Within r2SCAN+rVV10, wurtzite Zn0.67Mg0.33O doped with 16.7% Ca on the cation sites (fully relaxed Zn24Mg16Ca8O48 supercell, one special quasi-random structure) is found to have a mean Born effective charge of O, ⊥ c of -1.99 e and a mean Z*zz of O (z ∥ c) of -2.04 e.